DFT results

crystal  system  method  remark  orders of magnitude in uptake-rate ratio, TiSi$_{2}$(001) over SiO$_{2}$, at 150 °C  orders of magnitude in uptake-rate ratio, TiSi$_{2}$(001) over SiO$_{2}$, at 250 °C
clean C54 TiSi$_{2}$(001) versus amorphous SiO$_{2}$ with 4.1 OH groups per nm²  initial uptake of HfCl4 after the inhibitor butanal (100 Pa; a layer with a one-molecule gap in each cell wherever it stays), precursor at 10 Pa  transition-state theory on r²SCAN+rVV10 (no better than guessing on published processes)  this method missed its lab check on sticking probabilities; first steps on ideal surfaces, not a film's selectivity; one patch of a glass that a learned potential made; the slab has a lower form; this approach missed its lab check on selectivity; uptake on TiSi2(001) is rough  0.0  0.0